Calculated properties

| crystal | symmetry | functional | result |
|---|---|---|---|
| Rb2BaPt2(CN)8 | P4/mmm | r2SCAN | effective hole mass along the crystallographic c axis 0.26 m₀ |
| Cs2In2As2O7 | Imm2 | r2SCAN | m_h* (∥ b) 1.9 m₀; a-axis hole effective mass 17 m₀ |
| PbZrO3 | P21/c | r2SCAN | hole effective mass m_h* at 19° from the (100) normal 2.1 m₀; effective mass of holes at 19° to the c-axis 3.1 m₀; m_h* (∥ b) 6.1 m₀ |
| Ca2H3B5O11 | C2 | r2SCAN | m_h* (∥ b) 2.4 m₀; effective mass of holes at 16° to the c-axis 4.1 m₀; hole effective mass m_h* at 16° from the (100) normal 7.3 m₀ |
| Tl2SmErS4 | P2/m | r2SCAN+rVV10 | hole effective mass m_h* normal to the (001) plane 0.20 m₀; m_h* (∥ b) 0.57 m₀; a-axis hole effective mass 0.58 m₀ |
| C9H12Cl2N4 | P-1 | r2SCAN+rVV10 | m*_h (∥ [1−10]) 1.9 m₀; effective mass of holes at 5° to the c-axis 16 m₀ |
| Rb2KNpSe4 | P2/m | r2SCAN+rVV10 | m_h* (∥ b) 1.7 m₀; m_h* at 6° from [101] 13 m₀; m_h* at 8° from [10−1] 33 m₀ |
| Li4AlAsO6 | C2 | r2SCAN | m*_h (∥ [101]) 1.1 m₀; m_h* (∥ b) 2.4 m₀; m*_h (∥ [10−1]) 4.5 m₀ |
| Na2LiCaCl5 | Cmc21 | r2SCAN+rVV10 | effective hole mass along the crystallographic c axis 1.7 m₀; a-axis hole effective mass 2.9 m₀; m_h* (∥ b) 5.7 m₀ |
| Mg30CoVO32 | P4/mmm | r2SCAN+U | effective hole mass along the crystallographic c axis 9.7 m₀ |
| BaLa2H8 | Immm | r2SCAN | a-axis hole effective mass 0.34 m₀; effective hole mass along the crystallographic c axis 0.86 m₀; m_h* (∥ b) 1.2 m₀ |
| CeGd2TaO7 | Cmcm | r2SCAN+U | a-axis hole effective mass 16 m₀ |
| GaVF6 | R-3 | r2SCAN+U | m_h* (ab plane) 17 m₀; effective hole mass along the crystallographic c axis 40 m₀ |
| Ce4WO10 | I4/m | r2SCAN+U | m_h* (ab plane) 5.1 m₀; effective hole mass along the crystallographic c axis 20 m₀ |
| Cs2KNaTe2 | Ibam | r2SCAN+rVV10 | effective hole mass along the crystallographic c axis 1.4 m₀; a-axis hole effective mass 3.3 m₀; m_h* (∥ b) 6.0 m₀ |
| LiErP4O12 | C2/c | r2SCAN | effective hole mass along the crystallographic c axis 12 m₀; effective hole mass m_h along the reciprocal axis a* 20 m₀; m_h* (∥ b) 23 m₀ |
| Na2AgPtO4 | P2/m | r2SCAN | m*_h (∥ [101]) 1.1 m₀; m_h* (∥ b) 1.2 m₀; m_h* at 6° from [10−1] 38 m₀ |
| NaCaAlF6·H2O | C2/c | r2SCAN | m_h* (∥ b) 6.6 m₀; hole effective mass at 8° from the normal to the ab plane 12 m₀ |
| Fr3OsO4 | I4/mmm | r2SCAN | m_h* (ab plane) 10 m₀; effective hole mass along the crystallographic c axis 7.5 m₀ |
| Li2Cr3(P2O7)2 | P-1 | r2SCAN+U | m*_h (∥ [101]) 23 m₀ |
| C11H14ClNO2 | P21 | r2SCAN+rVV10 | m_h* (∥ b) 1.9 m₀; m*_h (∥ [101]) 28 m₀ |
| C28H22Cl2CuN6O2S2 | P-1 | r2SCAN+rVV10 | hole mass 8° off the a-axis 3.8 m₀; m_h* (10° from b) 9.1 m₀ |
| Na4PbGe2Te6 | C2 | r2SCAN+rVV10 | m_h* at 15° from [101] 0.65 m₀; m_h* (∥ b) 1.2 m₀; m_h* at 9° from [10−1] 2.5 m₀ |
| C2H8N4O4Se | P-1 | r2SCAN+rVV10 | m_h* (7° from b) 1.5 m₀; hole effective mass at 15° from the normal to the ab plane 8.6 m₀; hole effective mass m_h* at 15° from the (100) normal 34 m₀ |